Computed values

| crystal | space group | case | functional | remark | result | observed |
|---|---|---|---|---|---|---|
| SnSi3SSe7 | P1 | - | r2SCAN meta-GGA | - | E_form -0.50 eV atom⁻¹ | - |
| NbS2 (niobium sulfide) | - | neutral Nb(S) center in a sheet, simulation box of 36 atoms | r2SCAN+SOC | - | DOS near EF (about ±0.4 eV) 0.565 states/eV per atom | - |
| TiVC2 (titanium vanadium carbide) | R-3m | (10-10) surface, film thickness 5.2 Å | r2SCAN meta-GGA | - | E_vac − EF 4.14 eV | - |
| GaAl2SbAs2 | P3m1 | - | PET-MAD-S 1.6 (machine-learned potential) | - | E_form -0.40 eV atom⁻¹ | - |
| Sn2ZrTiS8 (tin zirconium titanium sulfide) | P2/m | - | MACE-MPA-0 (machine-learned potential) | doubtful: it includes the strain energy of another functional's geometry | E_form -0.82 eV atom⁻¹ | - |
| Ta2NbGe3Si3 | C2 | (001) surface, 20.1 Å film | DFT (PBE) | - | E_surf 2.03 J m-2 | - |
| WAl5 | P6322 | (10-10) surface, 8.4 Å film | DFT (PBE) | - | E_vac − EF 4.19 eV | - |
| Ge2N2O | Cm | P(O) center, on 1 of 6 sublattice sites | SevenNet-l3i5 (machine-learned potential) | - | substitution energy 4.05 eV | - |
| TaSiC2 | P-4m2 | - | DFT (PBEsol) | - | DOS near EF (about ±0.4 eV) 0.506 states/eV per atom | - |
| AuSb2 (gold antimonide) | Pa-3 | Si(Sb) center, on 1 of 16 sublattice sites | PET-OMat-S (machine-learned potential) | - | substitution energy 0.39 eV | - |
| Ru-Fe compound RuFe | Pm-3m | (110) surface, film thickness 4.2 Å | DFT (PBE) | - | DOS near EF (about ±0.2 eV) 1.465 states/eV per atom; spin polarization near the Fermi level 6.54 %; highest spin magnetic moment among all atomic sites 2.790 μ_B | - |
| ordered W0.75Mo0.25Se2 | Pmm2 | neutral V(W) center (site 2 of 3), simulation box of 24 atoms | PBE+D3(BJ) | doubtful: the moment doesn't fit the electron count, so bands are partly filled on this k-mesh | total spin moment per cell 0.750 μ_B; highest spin magnetic moment among all atomic sites 0.097 μ_B | - |
| Pb3C2Ge | P3m1 | - | DFT (PBE) | - | lattice constant a 3.982 Å; lattice parameter c 10.33 Å; ρ_calc 8.406 g/cc; mean nearest-neighbour (NN) spacing 2.398 Å; shortest interatomic contact 2.295 Å | - |
| Ge2Sb2Se5 | Cm | - | DFT-LDA | - | cell volume per atom 24.6 Å³ per atom | - |
| ordered Ga0.2Al0.8Sb | Cm | - | r2SCAN meta-GGA | - | calculated widest gap in the density of states around EF 1.243 eV; calculated gap between the highest occupied and lowest unoccupied levels 1.243 eV | Ga0.2Al0.8Sb (alloy, F-43m): band gap = 1.49 eV (300 K, cast ingot, p-type 8.6e17 to 2.8e18 cm-3, optical) |
| Ge2SbGaTe5 | P3m1 | neutral Sb vacancy, 36-atom cell | vdW-DF-cx | doubtful | DOS near EF (about ±0.4 eV) 0.399 states/eV per atom | - |